Calculated properties

rhombohedral Sc2GaAlO6 [R3, No. 146], at 2.5 GPa
functional: GGA-PBEsol
remark: doubtful
directional harmonic mean hole mass ⟨1/m_h*⟩⁻¹: 1.078 m₀

cubic Be4TeSe3 [P-43m, No. 215]
functional: GGA-PBE
directional harmonic mean hole mass ⟨1/m_h*⟩⁻¹: 0.334 m₀

CLYC (Cs2LiYCl6), +2% uniaxial strain along [110]
functional: r²SCAN
remark: doubtful
directional harmonic mean hole mass ⟨1/m_h*⟩⁻¹: 1.631 m₀

tetragonal Sr2BiNbO6 [I4/m, No. 87]
functional: GGA-PBEsol
directional harmonic mean hole mass ⟨1/m_h*⟩⁻¹: 0.417 m₀

NaI [Fm-3m], -4.5% uniaxial strain along [111], other dimensions held
functional: GGA-PBE
directional harmonic mean hole mass ⟨1/m_h*⟩⁻¹: 0.709 m₀

orthorhombic Ga5AlP6 [C222, No. 21], +1.2% biaxial strain in the (001) plane
functional: r²SCAN
directional harmonic mean hole mass ⟨1/m_h*⟩⁻¹: 0.262 m₀
ΔE vs. the undeformed cell: 2.654 meV/atom
average in-plane stress (σ_xx + σ_yy)/2 (tensile > 0): 1.720 GPa

orthorhombic W2Se3Te [Imm2, No. 44], -1.5% biaxial strain in the (010) plane
functional: PBE+D3(BJ)
remark: doubtful
directional harmonic mean hole mass ⟨1/m_h*⟩⁻¹: 0.722 m₀

Pb3Ta2O8 [C2]
functional: GGA-PBE
directional harmonic mean hole mass ⟨1/m_h*⟩⁻¹: 1.310 m₀